Compound, Symmetry, System, Theory, Remark, "Nearest-neighbour Mg–N distance, charge state +1 [Å]", off-center displacement of Mg (charge state +1) [Å], "Nearest-neighbour Mg–N distance, charge state -1 [Å]", off-center displacement of Mg (charge state -1) [Å], "Nearest-neighbour Mg–N distance, charge state -2 [Å]", off-center displacement of Mg (charge state -2) [Å]
Si2CN4, Aea2, Mg on C's site, hybrid DFT (HSE06), this charge state isn't settled, 2.11, 2.45, 1.91, 1.55, 1.94, 1.22